Computed values

We ran SevenNet-l3i5 (machine-learned potential) on B₂NP (space group Pmc2₁) and found that its energy of mixing from BN and BP in the P63mc structure is 454.1 meV/atom.